{"compound": "monoclinic Na5InS4", "space_group": "P2_1/m", "system": "In-site Sn (Sn_In), 1/4 substitution", "method": "GGA-PBEsol", "remark": "doubtful: the moment doesn't fit the electron count, so bands are partly filled on this k-mesh", "total magnetic moment per cell [μ_B]": 0.750, "largest on-site spin moment [μ_B]": 0.134}
{"compound": "orthorhombic TiTaNb6", "space_group": "Amm2", "method": "r2SCAN+rVV10", "density of states N(E) averaged over approximately E_F ± 0.4 eV [states/eV per atom]": 1.357}
{"compound": "hexagonal Y2Ni2Te", "space_group": "P-6m2", "system": "(11-20) slab, 8.0 Å thin film", "method": "r2SCAN meta-GGA", "mean NN distance [Å]": 2.611, "film thickness (nucleus to nucleus) [Å]": 6.593, "minimum distance between any two atoms [Å]": 2.242}
{"compound": "tetragonal HgCoC4N4Se4", "space_group": "I-4", "method": "HSE06 hybrid DFT", "remark": "doubtful: it relaxed to a cell whose proportions differ from the given one's by over 8%", "calculated maximum gap around the Fermi energy [eV]": 3.213, "calculated energy gap between occupied and unoccupied states [eV]": 3.213, "largest on-site spin moment [μ_B]": 2.603}
{"compound": "hexagonal TiNb2Zn6", "space_group": "P6/mmm", "method": "WC", "remark": "doubtful: it includes the strain energy of another functional's geometry", "formation energy [eV atom⁻¹]": -0.1}
{"compound": "CaGeO3 perovskite", "space_group": "Pnma", "system": "(001) surface, 10.5 Å film", "method": "DFT-LDA", "remark": "doubtful: it includes the strain energy of another functional's geometry", "surface formation energy [J m⁻²]": 1.5}
{"compound": "orthorhombic MgZn2S3", "space_group": "Cmc2_1", "system": "(100) slab, 11.6 Å thin film", "method": "TASK", "calculated VBM–CBM gap [eV]": 4.7}
{"compound": "α-cristobalite SiO2", "space_group": "P41212", "system": "(001) surface, 7.0 Å film", "expt.": "SiO2 (amorphous): electron affinity 0.9 eV (300 K, approximate)", "method": "r2SCAN meta-GGA", "EA [eV]": 4.1}
{"compound": "In3Ga2P2As3", "space_group": "Cm", "system": "Ge substituting for P (next to 2 Ga and 2 In), 1 in 6", "method": "MACE-MPA-0 (machine-learned potential)", "substitution energy [eV]": 0.8}
{"compound": "CuMnBiSe3", "space_group": "P21/m", "system": "(100) surface, 15.1 Å film", "method": "PBEsol+DMFT", "remark": "not the ground state", "largest local d moment surviving at long times in the paramagnet [μ_B]": 4.788, "largest instantaneous d-shell moment m_inst [μ_B]": 4.811}
{"compound": "tetragonal BaFeSi3", "space_group": "I4mm", "system": "(100) slab, 12.7 Å thin film", "method": "r2SCAN meta-GGA", "remark": "doubtful", "work function Φ [eV]": 3.1}
{"compound": "tetragonal USAs", "space_group": "P4/nmm", "system": "neutral vacancy on the S sublattice (V_S), periodic cell with 24 atoms", "method": "HSE06 hybrid DFT", "total magnetic moment per cell [μ_B]": 18.9, "largest on-site spin moment [μ_B]": 2.305}